DFT results

## B₃PAs₂ (Imm2)
GW (G0W0@PBE) results
computed band gap: 1.8 eV

## BaZn₂Sn₂ (P4/nmm), -1% equibiaxial strain in (001)
PBEsol results
computed band gap: 0.0 eV